Computed values

* H adatom on fcc Rh(111), one per surface cell, surface area per cell: 100 Å²: r2SCAN average interfacial Rh-H bond length (added atoms to substrate) 1.84 Å